## KYTe2 (R-3m)
r2SCAN results
density: 4.46 g/cc
ΔE vs. competing phases: -153 meV/atom
E_coh per atom: 4.05 eV atom⁻¹

## FeIr (I41/amd)
r2SCAN results
net spin moment: 0.00 Bohr magnetons per atom

## tetragonal LuCsOF2 (P4/mmm)
PBE results
net spin moment: 0.00 Bohr magnetons per atom

## LuPt2Sn2 (P63/mmc)
r2SCAN results
average volume per atom: 22.1 Å^3/atom

## orthorhombic PtZrSb (Pnma)
r2SCAN results
E_f: -0.83 eV atom⁻¹

## rhombohedral AlScMnO4 (R3m)
r²SCAN+U results
E_f: -3.16 eV atom⁻¹

## CuCrF6 (P-1)
HSE06 results
E_f: -2.31 eV atom⁻¹

## hexagonal Be3CuNi2 (P6/mmm)
r2SCAN results
average volume per atom: 9.8 Å^3/atom